First-principles data

r2SCAN+rVV10 predicts that (Nd, Al) co-substituted perovskite BaTiO₃ (2 Nd on Ba sites and 2 Al on Ti sites per 8 formula units) (1 SQS cell, stress = 0) (remark: not checked against measurements) has an E_form from 0.75 perovskite-type BaTiO₃ and 0.25 perovskite-type NdAlO₃ of 184.7 meV per formula unit.